Calculated properties

| compound | space group | case | method | remark | result |
|---|---|---|---|---|---|
| ZrTi3O2S2 | P3m1, no. 156 | - | r²SCAN | - | ΔHf -1.99 eV per atom |
| YCuNiP2 | I-4m2, no. 119 | at the lattice parameters of CaCuNiP2 | HSE12s+SOC | - | density of electronic states g(E) within roughly 0.2 eV on either side of the Fermi level 0.205 states/eV per atom |
| TiZn2Sb | I-4m2, no. 119 | - | rSCAN | - | atomic volume 16.9 A^3/atom |
| Ba2IrCu | R3m | - | HSE03+SOC | - | atomic volume 35.6 A^3/atom |
| ZnCdSn2P3As | P1, no. 1 | +1% isotropic strain within the (001) plane | MACE-MPA-0 (machine-learned potential) | - | energy difference ΔE with respect to the unstrained lattice 1.059 meV atom⁻¹; ⟨σ∥⟩ (tension positive) 0.669 GPa |
| HgCd2S2Se | Imm2, no. 44 | - | r²SCAN | - | bulk modulus 57 GPa |
| ZrTa2W | P4/mmm, no. 123 | - | PBEsol | - | resistivity ρ at 300 K 28.5 μΩ-cm |
| PdRh2 | P-3m1, no. 164 | - | HISS | - | computed electronic band gap 0.00 eV |
| trichromium silicide (Cr3Si) | Pm-3n, no. 223 | ε_biax = -3.6% in the (110) plane, all other strains zero | r²SCAN | - | lowest Γ-point phonon frequency excluding acoustic modes (imaginary reported as negative) 238.2 cm-1 |
| CdHg2ZnTeS3 | Amm2, no. 38 | +2.25% [010]/[001] shear strain | r²SCAN | without LO-TO splitting | highest Γ-point phonon frequency 287 cm-1 |
| BAl2As3 | P3m1, no. 156 | - | rSCAN | doubtful: it includes the strain energy of another functional's geometry | ΔHf -0.25 eV per atom |
| BaCo2F6 | P-31m, no. 162 | - | AM05+U | - | largest atomic spin magnetic moment 2.801 μ_B |
| Mg2ZnO3 | I4/mmm | - | HSE06 | - | computed minimum direct band gap 5.128 eV |
| SrCa3Te2S2 | Cmmm, no. 65 | +1.5% isotropic strain within the (001) plane | r2SCANh+SOC | - | computed electronic band gap 2.64 eV |
| Ga2Te5 | I4/m | +1.2% shear strain between [001] and [110] | PBEsol | - | lowest Γ-point phonon frequency excluding acoustic modes (imaginary reported as negative) 60.10 cm-1 |
| SnGe4Pb | Imm2 | at 3 GPa | SCAN | - | density of electronic states g(E) within roughly 0.2 eV on either side of the Fermi level 0.131 states/eV per atom |